DFT results

perovskite SrZrO₃ with 1 Mg and 2 Ta both substituting for Zr per 8 formula units (lowest-energy configuration found, zero stress, space group P-1, pseudocubic axes with a ≤ b ≤ c) was studied in PBEsol on r2SCAN+rVV10 geometries (remark: not checked against measurements), where its mean Born dynamical charge of tantalum in the a direction equals 7.09 e, its average Z*bb(Ta) equals 6.48 e, its mean Ta Born charge Z* parallel to the c axis equals 6.49 e, its mean Born dynamical charge of zirconium in the a direction equals 5.84 e, its average Z*bb(Zr) equals 6.01 e and its mean Zr Born charge Z* parallel to the c axis equals 6.01 e.